Simulation summary

non-crystalline Ga2O3-In2O3-HfO2 (31 mol% Ga2O3 and 24 mol% In2O3, balance HfO2)
functional: r2SCAN+rVV10
remark: a learned potential made the glass
high-frequency dielectric constant: 4.01
static relative permittivity: 16.3

amorphous Ta37Hf36Sc27 oxide
functional: r2SCAN+rVV10
remark: a learned potential made the glass; this method failed its lab check; its conductivities tend to be low
Allen–Feldman thermal conductivity κAF at T = 600 K: 0.929 W/(m K)